HSE06 hybrid DFT run on K3TbBi2Te6 (C2/m, #12) (remark: 4f levels left out) finished: calculated Eg^dir = 2.48 eV
HSE06 hybrid DFT run on NaAg2NpCl8 (P-1, #2) finished: calculated Eg^dir = 0.69 eV
HSE06 hybrid DFT run on C24H30N4O6P2 (P-1, #2) finished: calculated Eg^dir = 3.98 eV, calculated SOC-corrected band gap = 3.96 eV
HSE06 hybrid DFT run on La2NiTiO6 (P2_1/c, #14) finished: calculated Eg^dir = 4.59 eV
HSE06 hybrid DFT run on NaCmMo2O8 (I-4, #82) finished: calculated Eg^dir = 4.66 eV, calculated SOC-corrected band gap = 4.16 eV
HSE06 hybrid DFT run on 12R-Ba4CeMn3O12 finished: calculated Eg^dir = 3.81 eV
HSE06 hybrid DFT run on ScMoO4F (C2/m, #12) finished: calculated Eg^dir = 5.29 eV, calculated SOC-corrected band gap = 5.26 eV
HSE06 hybrid DFT run on InCl4 (C2/m, #12) finished: calculated Eg^dir = 4.27 eV, calculated SOC-corrected band gap = 4.24 eV
HSE06 hybrid DFT run on Li5TaO5 (C2/c) finished: calculated Eg^dir = 5.57 eV, calculated SOC-corrected band gap = 5.50 eV, calculated min. direct gap (incl. SOC) = 5.56 eV
HSE06 hybrid DFT run on Pd(AsF6)2 (P-1) finished: calculated Eg^dir = 4.29 eV
HSE06 hybrid DFT run on CaGeP2 (I-42d) finished: calculated Eg^dir = 2.33 eV, calculated SOC-corrected band gap = 1.51 eV
HSE06 hybrid DFT run on olivine-type Mg2GeS4 finished: calculated Eg^dir = 3.61 eV, calculated SOC-corrected band gap = 3.49 eV